ε-TiH2 in I4/mmm, (101) surface, 10.2 Å film by DFT (LDA) (remark: doubtful: it includes the strain energy of another functional's geometry) -> specific surface energy 1.75 J m⁻²
cubic SbNa3 in Fm-3m, (110) surface, 10.7 Å film by DFT-r2SCAN -> specific surface energy 0.40 J m⁻²
HgCd2STe2 (010) surface in Imm2, 8.9-Å-thick slab by DFT-r2SCAN -> specific surface energy 0.22 J m⁻²
Sr3P4 (010) surface in Fdd2, 12.9-Å-thick slab by DFT-PBE (remark: doubtful: it includes the strain energy of another functional's geometry) -> specific surface energy 0.53 J m⁻²